V_Sc× (site 1 of 2) in Sc3Y2N5 [C2/m] (calculated in a cell of 30 atoms) was studied in vdW-DF-cx (remark: doubtful: the moment doesn't fit the electron count, so bands are partly filled on this k-mesh), where its total magnetization of the cell equals 1.117 Bohr magnetons and its maximum site-projected spin moment equals 0.158 Bohr magnetons. Within HSE06+D3(BJ), I_S in a sheet of GaS (1 of 18 replaced) (remark: doubtful) is found to have a total magnetization of the cell of 1 Bohr magnetons. Within PBE, v_Hf× (site 1 of 2) in ordered Hf0.75Zr0.25O2 [Pmm2] (calculated in a cell of 24 atoms) is found to have a total magnetization of the cell of 4 Bohr magnetons and a maximum site-projected spin moment of 0.626 Bohr magnetons. A neutral Si-on-N antisite (next to 3 Si) in Ge3Si3N8 [P-6] (28-atom cell) was studied in PBEsol (remark: doubtful), where its total magnetization of the cell equals 0.500 Bohr magnetons and its maximum site-projected spin moment equals 0.097 Bohr magnetons.